At the DFT-PBEsol level, tetragonal LaNiGa (P4/nmm, tetragonal) shows a frequency of the lowest Γ-point optical mode (negative values denote imaginary frequencies) of 76.02 cm⁻¹. According to DFT (r2SCAN), orthorhombic YGa (Cmcm, orthorhombic) has a frequency of the lowest Γ-point optical mode (negative values denote imaginary frequencies) of 101.1 cm⁻¹. According to PET-OMat-S (machine-learned potential), L12-ordered CrPt3 (+0.75% biaxial strain in the (001) plane) has a frequency of the lowest Γ-point optical mode (negative values denote imaginary frequencies) of 107.0 cm⁻¹. At the DFT (r2SCAN) level, ScNbCo4 (F-43m) (-1% biaxial strain in the (110) plane) shows a frequency of the lowest Γ-point optical mode (negative values denote imaginary frequencies) of 84.17 cm⁻¹. According to PET-MAD-S 1.6+D3(BJ) (machine-learned potential), monoclinic CdHg3O4 (Pm, monoclinic) (-2% biaxial strain in the (010) plane) has a frequency of the lowest Γ-point optical mode (negative values denote imaginary frequencies) of -52.00 cm⁻¹. At the rVV10 level, MgFePt2 (P4/mmm) (+1% biaxial strain in the (001) plane, other dimensions held) shows a frequency of the lowest Γ-point optical mode (negative values denote imaginary frequencies) of 73.83 cm⁻¹. According to PET-MAD-S 1.6 (machine-learned potential), CsAgPo (P4/nmm) (+2% biaxial strain in the (001) plane) has a frequency of the lowest Γ-point optical mode (negative values denote imaginary frequencies) of 15.16 cm⁻¹. At the r2SCAN+D3(BJ) level, ZrNb3S8 (P-3m1) shows a frequency of the lowest Γ-point optical mode (negative values denote imaginary frequencies) of 104.0 cm⁻¹.